HSE06 hybrid DFT predicts that substitutional iodine on the selenium site (I_{Se}) (site 5 of 5) in monoclinic CdZn4Se5 (Cm) (sublattice concentration 1/15) (remark: doubtful) has a total magnetization of the cell of 0.496 μ_B and a largest on-site spin moment of 0.032 μ_B.